Calculated properties

1. trigonal MoSSe$_3$W (P3m1), ε_[11$\bar{2}$0] = -1%, uniaxial: PBE+D3(BJ) average Poisson strain 0.167 %
2. GeSb2SeTe3 (R3m), +2.4% uniaxial strain along [0001]: DFT (PBEsol) average Poisson strain -0.650 %
3. trigonal MoS$_3$SeTa (P3m1), ε_[1$\bar{1}$00] = +1%, uniaxial: rev-vdW-DF2 average Poisson strain -0.204 %
4. NdFeNi4 (P-6m2), -3.6% uniaxial strain along [0001]: DFT (PBEsol) average Poisson strain 1.556 %
5. rhombohedral AlInSb$_2$ (R3m), ε_[0001] = -3%, uniaxial: DFT (PBE) average Poisson strain 0.692 %
6. Ba2TiVS6 (P-3m1), -0.75% uniaxial strain along [11-20]: DFT (PBEsol) average Poisson strain 0.184 %
7. tetragonal NbO$_6$Sr$_2$Ti (P4/mmm), ε_[110] = +2.4%, uniaxial: DFT (r2SCAN) average Poisson strain -0.636 %
8. tetragonal Br$_2$Li$_4$Se$_2$Sr (P4/mmm), ε_[110] = -1.5%, uniaxial: DFT (PBE) average Poisson strain 0.371 %
9. tetragonal BiCuOSe (P4/nmm), ε_[100] = +1.6%, uniaxial: DFT (PBE) (remark: doubtful) average Poisson strain -0.550 %
10. paraelectric LiNbO$_3$, ε_[1$\bar{1}$00] = +3%, uniaxial: DFT (PBEsol) average Poisson strain -0.715 %
11. zircon-type O$_4$SiZr, ε_[001] = -0.75%, uniaxial: DFT (PBEsol) average Poisson strain 0.237 %
12. trigonal CoFe$_5$Se$_6$ (P$\bar{3}$m1), ε_[11$\bar{2}$0] = +0.75%, uniaxial: DFT (PBE) average Poisson strain -0.217 %
13. D023 Al$_3$Hf, ε_[001] = +1%, uniaxial: DFT (PBEsol) average Poisson strain -0.183 %
14. Co3Pd5Ni2 (P3m1), +1.5% uniaxial strain along [11-20]: DFT (PBE) average Poisson strain -0.490 %
15. trigonal CdO$_4$Zn$_3$ (P3m1), ε_[0001] = +1.5%, uniaxial: DFT (PBEsol) average Poisson strain -0.553 %
16. trigonal AsGa$_3$P$_2$ (P3m1), ε_[0001] = +0.75%, uniaxial: DFT (LDA) average Poisson strain -0.138 %
17. tetragonal Cl$_3$PSc$_2$ (P4/mmm), ε_[110] = +3%, uniaxial: DFT (PBEsol) average Poisson strain -0.647 %
18. tetragonal NbRu, ε_[110] = -2.4%, uniaxial: DFT (PBEsol) average Poisson strain 0.989 %
19. Mg2SiO4 (P-3m1), -1% uniaxial strain along [0001]: DFT (PBEsol) average Poisson strain 0.263 %
20. tetragonal AsHLi$_4$ (I4$_1$/a), ε_[001] = -2.25%, uniaxial: DFT (PBEsol) average Poisson strain 0.696 %
21. tetragonal AsIn$_2$P (P$\bar{4}$m2), ε_[001] = +1.5%, uniaxial: DFT (PBEsol) average Poisson strain -0.498 %
22. hexagonal P$_2$S$_3$Zr$_3$ (P$\bar{6}$2m), ε_[0001] = -1.5%, uniaxial: DFT (PBEsol) average Poisson strain 0.190 %
23. hexagonal MnS (P6$_3$/mmc), ε_[0001] = -2.4%, uniaxial: DFT (PBE) average Poisson strain 0.534 %
24. wurtzite OZn, ε_[0001] = +1%, uniaxial: DFT (PBE) average Poisson strain -0.312 %